Q: What does BEEF-vdW give for Ir2RhSn4 (space group P1) (remark: doubtful: it includes the strain energy of another functional's geometry)?
A: The enthalpy of mixing ΔH_mix from the C2/m end members Rh3Sn4 and Ir3Sn4 is -1.700 meV/atom.

Task: estimate the DFT-r2SCAN result for neutral Sb on the In site (Sb_In) in ordered In0.5Al0.5P0.5Sb0.5 (space group P3m1) (36 atoms per supercell, pure elements as reference).
Answer: ΔEf 1.54 eV